With HSE06, we obtain for tetragonal Ta2VMo3 in P4/mmm (at the lattice parameters of Ta2NbMo3) an average DOS within approximately ±0.2 eV of the Fermi level of 0.696 states/eV per atom.